## tetragonal CsLiCdS2 in I-4m2
DFT-r2SCAN results
ρ: 4.05 g cm⁻³
E_hull (compound itself excluded from the hull): -35 meV per atom

## hexagonal Ir2NbAl in P63/mmc
DFT-PBE results
ρ: 13.05 g cm⁻³
E_hull (compound itself excluded from the hull): 82 meV per atom
cohesive energy (E_coh): 6.92 eV/atom
DOS at EF: 0.57 per eV per atom

## orthorhombic CsCrCl3 (cesium chromium trichloride) in C2221
r2SCAN+rVV10 results
ρ: 3.69 g cm⁻³
cohesive energy (E_coh): 3.58 eV/atom

## hexagonal Mg3Cd in P63/mmc
DFT-r2SCAN results
ρ: 3.60 g cm⁻³
E_hull (compound itself excluded from the hull): -20 meV per atom
cohesive energy (E_coh): 1.63 eV/atom
DOS at EF: 0.28 per eV per atom

## cubic FeRuIrGa in F-43m
DFT-r2SCAN results
ρ: 12.95 g cm⁻³
E_hull (compound itself excluded from the hull): -48 meV per atom
cohesive energy (E_coh): 5.58 eV/atom
DOS at EF: 0.36 per eV per atom

## PdTiTeO6 in P312
DFT-r2SCAN results
ρ: 5.93 g cm⁻³
cohesive energy (E_coh): 4.72 eV/atom

## CsCuMgTe2 in I-4m2
DFT-PBE results
ρ: 4.87 g cm⁻³
E_hull (compound itself excluded from the hull): -42 meV per atom
cohesive energy (E_coh): 2.87 eV/atom

## rhombohedral Cs3Ru2O8 in R-3m
DFT-r2SCAN results
ρ: 4.42 g cm⁻³
E_hull (compound itself excluded from the hull): -24 meV per atom
cohesive energy (E_coh): 4.28 eV/atom
DOS at EF: 0.70 per eV per atom

## triclinic RbReN3Cl5 in P-1
r2SCAN+rVV10 results
ρ: 3.53 g cm⁻³
E_hull (compound itself excluded from the hull): 36 meV per atom
cohesive energy (E_coh): 3.93 eV/atom

## Y2OS2 in P21/c
DFT-PBE results
ρ: 4.40 g cm⁻³
E_hull (compound itself excluded from the hull): 16 meV per atom
cohesive energy (E_coh): 6.17 eV/atom

## rhombohedral BaMnF6 in R-3m
DFT-PBE results
ρ: 4.40 g cm⁻³
E_hull (compound itself excluded from the hull): -162 meV per atom
cohesive energy (E_coh): 4.63 eV/atom
lab value: density = 4.58 g/cm³ (BaGeF6 type, X-ray density)

## cubic PdGa in P213
DFT-PBE results
ρ: 9.58 g cm⁻³
E_hull (compound itself excluded from the hull): -77 meV per atom
cohesive energy (E_coh): 3.82 eV/atom
DOS at EF: 0.28 per eV per atom